{"formula": "amorphous In-Ga-Zn-O (In:Ga:Zn = 1:1:2)", "case": "O atom (bonded to 1 In, 1 Ga and 2 Zn; 3.68 Å from the defect) at an O vacancy holding two H (charge +2; as one H on metal and a hydroxyl; the missing O was bonded to 1 Ga and 2 Zn; nearest metals Ga at 1.9 Å, Zn at 2.0 Å, Zn at 2.5 Å, Ga at 3.3 Å and Zn at 3.4 Å)", "xc": "DFT (r2SCAN)", "remark": "not checked against measurements; a learned potential made the glass; without the cell's charged background, about 0.2 eV higher per unit of positive charge; with the core hole its sign may differ", "initial-state oxygen 1s core-electron binding energy minus its mean value in the film without defects [eV]": -0.28, "initial-state chemical shift of the O 1s XPS binding energy from the same atom's defect-free value [eV]": 0.04}
{"formula": "C2H6 on the Al-terminated (110) surface of D0₂₃ ZrAl3", "xc": "optB88-vdW//rev-vdW-DF2", "remark": "the same calculation in rev-vdW-DF2 missed its lab check", "E_ads (negative if bound) [eV]": -0.26, "formation energy with CH4(g) and H2(g) as reference states [eV]": 0.45}
{"formula": "gas-phase reaction In(CH3O)2Cl + CH3OH → In(CH3O)3 + HCl", "xc": "collision-limit rate theory on CCSD(T)//ωB97X-D3(BJ)", "remark": "the same calculation in ωB97M-V missed its lab check on rates; no saddle was found, and the real rate may be far lower", "upper bound on log10(k∞/cm³ molecule⁻¹ s⁻¹) at 100 °C": -22.9, "upper bound on log10(k∞/cm³ molecule⁻¹ s⁻¹) at 200 °C": -20.3, "upper bound on log10(k∞/cm³ molecule⁻¹ s⁻¹) at 300 °C": -18.6, "upper bound on log10(k∞/cm³ molecule⁻¹ s⁻¹) at 400 °C": -17.4}
{"formula": "amorphous In-Ga mixed oxide with a molar In-to-Ga ratio of 1:2", "case": "In atom (bonded to 5 O; 3.69 Å from the defect) at an O vacancy holding one H (charge -1; as H on metal; the missing O was bonded to 2 In and 2 Ga; nearest metals In at 1.8 Å, Ga at 2.0 Å, In at 2.1 Å, Ga at 2.5 Å and Ga at 3.7 Å)", "xc": "DFT (r2SCAN)", "remark": "such values missed their lab check, which had only other elements; a learned potential made the glass; metals trap two of the electrons, and in HSE06 such forms are almost never as stable as charge +1", "¹¹⁵In NMR quadrupolar coupling parameter C_Q [MHz]": 178, "electric-field-gradient (EFG) asymmetry η": 0.59}
{"formula": "CH2 adsorbed on Ru(0001) precovered with 1.3 hfac per nm²", "case": "1.59 nm² cell, hfac: hexafluoroacetylacetonate", "xc": "rev-vdW-DF2", "remark": "this method missed its lab check on clean surfaces", "formation energy with CH4(g) and H2(g) as reference states [eV]": 0.35}
{"formula": "CaO(100) at zero adsorbate coverage", "case": "reaction Ca* + 2 Hhfac(g) → Ca vacancy holding 2 H + Ca(hfac)2(g) at a top Ca atom (originally bonded to 5 O), cell area 1.37 nm²", "xc": "HSE06-D3(BJ)//r2SCAN+rVV10", "remark": "r2SCAN+rVV10 missed its lab check on which materials etch", "overall reaction energy, normalized per atom removed [eV]": -0.82}
{"formula": "the reaction Ir(EtCp)(chd)* + O* → Ir(cyclo[C(CHCH3)CHCHCHCH])(chd)* + OH* on Ir(111) precovered with 5.0 O per nm²", "case": "1.61 nm² cell, chd: 1,3-cyclohexadiene", "xc": "optB88-vdW//rev-vdW-DF2", "remark": "the same calculation in rev-vdW-DF2 missed its lab check on clean surfaces' barriers; an adsorbed state may be short-lived", "activation energy relative to the separately adsorbed reactants [eV]": 1.22}
{"formula": "antipolar orthorhombic (Pbca) Hf0.5Zr0.5O2 with Al on 6.25% of the cation sites and Cl on 3.12% of the anion sites", "case": "stress-free, one quasi-random Hf15Zr15Al2O62Cl2 cell", "xc": "DFT-LDA", "remark": "not checked against measurements", "calculated E_gap (counting any defect levels) [eV]": 3.76}
{"formula": "an extra C atom in amorphous TaN", "case": "mean over cells", "xc": "r2SCAN on a learned potential's geometries", "remark": "a learned potential made the glass; too high, as those sites weren't relaxed in DFT", "median ΔE_site of the other sites above the global-minimum site [eV]": 3.94}
{"formula": "hydrogen interstitial (H_i) in amorphous In-Si oxide with In:Si = 5:1", "case": "model 5 (155 atoms/cell)", "xc": "DD-PBE0", "remark": "a learned potential made the glass; not checked against measurements", "level depth EC − ε(+1/-1) with each charge at its own most stable site (charge -1 limited to the hydride form) [eV]": -0.81, "EC − ε(+1/-1) with each charge state at its lowest-energy site [eV]": -0.18}
{"formula": "the reaction Al(N(CH3)2)(iPr-amd)* → Al(N(CH3)2)* + iPr-amd* on Al/Cu-terminated θ-CuAl2(101)", "case": "iPr-amd: N,N'-diisopropylacetamidinate", "xc": "RPBE//rev-vdW-DF2", "remark": "the saddle has no imaginary mode on a rigid slab; the surface itself rearranges; the barrier may be too low, as DFT didn't follow the whole path; DFT didn't follow the whole path", "activation energy from the adsorbed reactant [eV]": 1.62}
{"formula": "amorphous In-Ga-Zn oxide (In:Ga:Zn = 3:1:1)", "case": "O atom (neighbours Ga at 1.94 Å (which has 4 O), Zn at 2.06 Å (4 O), In at 2.20 Å (5 O), In at 2.40 Å (5 O); 2.63 Å from the defect) at an O vacancy (charge +2; the missing O was bonded to 3 In; nearest metals In at 2.2 Å, In at 2.5 Å, In at 3.1 Å, Ga at 3.5 Å and In at 3.5 Å), 1 eV broadening, energy scale calibrated to ZnO's measured peak", "xc": "r2SCAN with a full core hole", "remark": "not checked against measurements; a learned potential made the glass", "oxygen K-edge photoabsorption cross section at peak 1 of 2 [Mb]": 1.03, "peak absorption cross section at the oxygen K edge (2nd peak out of 2) [Mb]": 0.67}
{"formula": "adsorbate-free amorphous InGaZnO4", "case": "band of the rock of CH3 bonded to two Zn (mixed with the motion of the slab's own bonds; the lower in wavenumber of 2 such; one mode per cell) at the reacting site after the step AlMe2* → AlMe* + Me* (earlier: AlMe3 monomer dissociates at its bond to Me), simulation cell of 1.2 nm²", "xc": "DFT (PBEsol)", "remark": "not checked against measurements; one small patch, and a learned potential made the glass; the product may have lower forms; rough, from few k-points", "in-plane infrared intensity Ix + Iy per cell [km/mol]": 160}
{"formula": "4H-SiC", "case": "Ti substitutional on Si complexed with a C interstitial (Ti_Si–C_i), 4H polytype, charge 0, on the Si site with 4 C at 1.88 to 1.89 Å and the C site with 4 Si at 1.89 Å, atom: C with 1 C at 1.34 Å, 1 Si at 1.73 Å and 1 Ti at 2.01 Å, part of the defect", "xc": "PBEsol ΔSCF on r2SCAN geometries", "remark": "such values missed their lab check; less sure, as charge may have moved towards the hole", "C 1s core-level shift with respect to the site-averaged pristine bulk value [eV]": 0.28}
{"formula": "bare MgO(100)", "case": "C atom (bonded to 3 H and N; one of 8 alike) of intact adsorbed Zr(NMe2)4, coverage 0.71 per nm²", "xc": "HSE06 ΔSCF on r2SCAN+rVV10 geometries", "remark": "its lab check passed, but had no case like this", "C 1s core-level binding energy (CLBE, from the surface's pre-adsorption vacuum level, aligned to one measured peak) [eV]": 290.07}
{"formula": "GaN", "case": "Sn substitutional on Ga complexed with a N vacancy (SnGa–VN), most stable geometry for each charge state", "xc": "hybrid DFT (HSE06)", "remark": "not checked against measurements", "hydrostatic strain-induced shift in formation energy for charge state q = +2 at ΔV/V = -1.5%, with EF at the valence band maximum [meV]": 122, "hydrostatic strain-induced shift in formation energy for charge state q = +2 at ΔV/V = +1.5%, with EF at the valence band maximum [meV]": -129, "ΔE_form (-2% biaxial strain, (001) plane, q = +2, EF at VBM) [meV]": 314, "ΔE_form (+2% biaxial strain, (001) plane, q = +2, EF at VBM) [meV]": -102, "change in defect formation energy at -1% strain under uniaxial stress along [100] for charge state +2, most favorable orientation, Fermi level at the VBM [meV]": 118, "change in defect formation energy at +1% strain under uniaxial stress along [100] for charge state +2, most favorable orientation, Fermi level at the VBM [meV]": -13}
{"formula": "reaction Al(CH3CH(CH2)CH3)3* → Al(CH3CH(CH2)CH3)2* + CH3CH(CH2)CH3* on Al-terminated RuAl(100) precovered with 1.2 chd per nm²", "case": "1.61 nm² cell, chd: 1,3-cyclohexadiene", "xc": "harmonic transition-state theory on RPBE//rev-vdW-DF2", "remark": "the path may rise further; any barrier to entering the layer is left out; only an estimate, as no saddle converged; may be too fast, as any rise to the separated fragments isn't counted", "log10 of the reactive sticking coefficient at 300 °C, neglecting site blocking by the layer": -15.7}
{"formula": "gas-phase reaction Rh(NH2)Cl2 + NH3 → Rh(NH2)2Cl + HCl", "xc": "PBE0-D3(BJ)//ωB97X-D3(BJ)", "remark": "the same calculation in ωB97M-V missed its lab check on transition metals' reaction enthalpies", "ΔH_rxn at 298 K [kJ mol⁻¹]": 34.3}
{"formula": "Rh(C2H4)2(acac)/O3 thermal ALD process for Rh on Rh(111)", "case": "doses: 10 Pa for 2 s then 100 Pa for 10 s, with 5 s purges, acac: acetylacetonate", "xc": "a mean-field microkinetic model on rev-vdW-DF2 (worse than guessing on published processes)", "remark": "this model missed its lab check; depends on steps whose barriers are unknown; the model has no sink for the precursor's carbon, so any that stays limits growth; no growth of Rh, with solid RhO2 favoured; that may be false, as this functional puts deposition too far uphill", "net growth per cycle of rhodium at a deposition temperature of 100 °C [atoms/nm²]": 0.11}
{"formula": "the second transition state in the aqueous cleavage of the Sn-O bond of Sn(OH)3-OIn(OH)2(H2O) (a cluster model of an oxide of In, Ga, Zn or Sn, such as IGZO or ITO) by HF2⁻", "case": "3 further explicit waters, etchant at 1 mol/L, a path on which the metal first binds the new group; at this point: Sn-F forms", "xc": "ωB97M-V/SMD//B3LYP-D4", "Sn-O WBO (bond to leaving group)": 0.51}
{"formula": "pre-reactive complex for the protonolysis reaction NbCl5 + CH3CH2OH → Nb(CH3CH2O)Cl4 + HCl in the gas phase", "case": "total electron spin 0", "xc": "PBE0-D3(BJ)//ωB97X-D3(BJ)", "remark": "not checked against measurements", "298 K enthalpy referenced to the isolated reactants [kJ mol⁻¹]": -77.3}
{"formula": "palladium cluster containing 4 atoms, supported on aluminum(111)", "case": "lowest total energy among the structures sampled, no cluster-surface reaction", "xc": "r2SCAN+rVV10", "remark": "this method missed its lab check; a larger cell may hold a lower, longer shape; rests on an intact structure that is metastable against reacting with the surface; this method wrongly makes the bulk metal magnetic", "per-atom energy with the bulk metal as zero [eV]": -0.34}
{"formula": "AlN(10-10) with one OH on each top Al and one H on each top N", "case": "recoil ejection of Al from the surface, one trajectory with 24.74 eV imparted along the outward normal to Al lying 3.09 Å below the uppermost atom and held to the surface by 4 Al-N bonds, 0.93 nm² surface cell at 0 K", "xc": "r2SCAN molecular dynamics", "instantaneous restoring force experienced by Al at time 4.11 fs [eV/Å]": 6.23, "instantaneous restoring force experienced by Al at time 8.5 fs [eV/Å]": 4.97, "instantaneous restoring force experienced by Al at time 12.38 fs [eV/Å]": 4.72, "instantaneous restoring force experienced by Al at time 17.34 fs [eV/Å]": 5.45, "instantaneous restoring force experienced by Al at time 22.76 fs [eV/Å]": 4.76, "instantaneous restoring force experienced by Al at time 27.68 fs [eV/Å]": 4.44}
{"formula": "amorphous Ga-Zn mixed oxide with a molar Ga-to-Zn ratio of 1:1", "case": "O atom (neighbours Ga at 1.81 Å (which has 4 O), Zn at 1.92 Å (4 O), Zn at 2.01 Å (4 O); 3.58 Å from the defect) at an O vacancy holding one H (charge -1; as H on metal; the missing O was bonded to 2 Ga and 2 Zn; nearest metals Ga at 1.7 Å, Zn at 2.1 Å, Ga at 2.3 Å, Zn at 2.4 Å and Zn at 2.8 Å)", "xc": "DFT (r2SCAN)", "remark": "not checked against measurements; a learned potential made the glass; it may ionize in a larger cell; metals trap two of the electrons; without the cell's charged background, about 0.2 eV higher per unit of positive charge; with the core hole its sign may differ", "initial-state oxygen 1s core-electron binding energy minus its mean value in the film without defects [eV]": -0.45, "initial-state chemical shift of the O 1s XPS binding energy from the same atom's defect-free value [eV]": -0.72}
{"formula": "β-Si3N4(0001) covered with NH2 (6.0 nm⁻²) and NH (6.0 nm⁻²)", "case": "one impact of a neutral 50 eV Ar atom, θi = 0°, aimed at a spot 0.1 Å from the highest-lying Si atom, trajectory line 0.52 Å from H lying 0.9 Å above the top and 0.98 Å from N lying at the top, T = 0 K, depth counted down from the host's highest atom, negative above it", "xc": "r2SCAN molecular dynamics", "remark": "one trajectory, not a mean", "distance between the projectile and the closest atom at time 0.8 fs [angstrom]": 2.97, "distance between the projectile and the closest atom at time 5 fs [angstrom]": 2.33, "distance between the projectile and the closest atom at time 9.2 fs [angstrom]": 1.73, "distance between the projectile and the closest atom at time 13.4 fs [angstrom]": 1.31, "distance between the projectile and the closest atom at time 17.9 fs [angstrom]": 1.61, "distance between the projectile and the closest atom at time 23.2 fs [angstrom]": 1.89}
{"formula": "hydroxylated wurtzite ZnO(0001), with 5.6 bridging OH per nm²", "case": "Sn atom (in C2H7OSn; bonded to O and 2 C, and to O of the surface) of the adsorbed product of the step O-SnMe3* + H2O → O-SnMe2(OH)* + CH4 (earlier: SnMe4 binds at O-H and loses Me as CH4), coverage 0.92 per nm²", "xc": "PBEsol ΔSCF on r2SCAN+rVV10 geometries", "remark": "not checked against measurements; the slab has an unscreened polarization field; the product may have lower forms", "core-level Sn 3d5/2 binding-energy shift (relative to Sn bonded to 4 C in gaseous SnMe4) [eV]": -1.38}
{"formula": "MoP", "sg": "P-6m2, no. 187", "case": "Re diffusion by exchange with a vacancy, occupying the Mo lattice site, associated with a missing Mo atom", "xc": "DFT (r2SCAN)", "remark": "this method missed its lab check", "activation energy of diffusion at a fixed vacancy concentration [eV]": 3.96}
{"formula": "MoSi2", "sg": "I4/mmm, no. 139", "case": "Ca diffusion by exchange with a vacancy, occupying the Si lattice site, associated with a missing Si atom", "xc": "DFT (r2SCAN)", "Bader charge on Ca at the saddle point [e]": 1.08, "Ca magnetic moment at the saddle point [Bohr magnetons]": 0, "defect relaxation volume in the saddle-point configuration [Å^3]": 10.1, "minimum Ca-Mo distance at the transition state [angstrom]": 2.53, "minimum Ca-Si distance at the transition state [angstrom]": 2.68}
{"formula": "a Ga vacancy with added 2 H near the interface of Al2O3 on As-terminated In0.5Ga0.5As(001)", "case": "5.4 Å into the In0.5Ga0.5As from interface 1, the upper As-terminated (001) face of In0.5Ga0.5As against Al2O3", "xc": "hybrid DFT (HSE06)", "remark": "one site in one model; this method missed its lab check", "isotropic As-75 hyperfine coupling constant of the atom with the largest spin density, charge state 0 [MHz]": 314.3}
{"formula": "C", "sg": "Fd-3m, no. 227", "case": "substitutional Mg impurity complexed with a substitutional S impurity (MgC–SC), charge +1, spin 1/2, about C3v symmetry, nucleus: C with 4 C at 1.54 to 1.57 Å, 2.55 Å from the atom with the most spin, mean of 3 alike", "xc": "DD-PBE0 on HSE06 geometries", "¹³C isotropic hyperfine parameter a_iso [MHz]": 10.9, "anisotropic ¹³C HFC A_aniso (A∥ = A_iso + 2A_aniso) [MHz]": 0.67, "local spin population from Voronoi analysis [electrons]": 0.007}
{"formula": "NbAs", "sg": "I4_1md, no. 109", "case": "freestanding 4.12 nm thick membrane with (001) surface orientation, made, thickness: 28 atomic layers, surfaces: nonequivalent, top termination: Nb, temperature: 300 K, current direction: less conductive in-plane <100>", "xc": "DFT (r2SCAN)", "remark": "not checked against measurements; magnetic here, unlike the bulk, perhaps spuriously; very sensitive to the Fermi level", "G_ball/W (ΔEF = -0.2 eV) [G₀/nm]": 13.6, "G_ball/W (ΔEF = -0.1 eV) [G₀/nm]": 10.9, "G_ball/W (ΔEF = +0.1 eV) [G₀/nm]": 6.09, "G_ball/W (ΔEF = +0.2 eV) [G₀/nm]": 8.65}
{"formula": "polar orthorhombic (Pca21) Hf0.5Zr0.5O2 with Lu on 6.25% of the cation sites and compensating vacancies on 1.56% of the O sites", "case": "(001) film at -2% biaxial strain, one quasi-random Hf15Zr15Lu2O63 cell, lowest unconstrained path found for polarization reversal in 32 formula units", "xc": "DFT (r2SCAN)", "remark": "not checked against measurements; the path passes a structure below both polar states", "polarisation switching barrier [meV per formula unit]": 28.4}